Simulation summary

[PBEsol on HSE06 geometries] monoclinic HfO2, La–Nb defect pair (La_Hf–Nb_Hf), charge +2, spin 1, about C1 symmetry, nucleus: Hf with 7 O at 2.00 to 2.42 Å, 7.44 Å from the atom with the most spin: net spin on the atom (in its Voronoi cell) = -0.009 electrons
[PBEsol on HSE06 geometries] 4H-SiC (P63mc), Cl on C's site next to Ti on Si's site, 4H polytype, charge +1, spin 1, on the quasi-cubic site of C and the quasi-cubic site of Si, about Cs symmetry, nucleus: Ti with 4 C at 1.96 to 2.38 Å, 1 Cl at 2.41 Å and 1 Si at 2.63 Å, part of the defect and with the most spin (remark: the ground state is unsure): net spin on the atom (in its Voronoi cell) = 0.595 electrons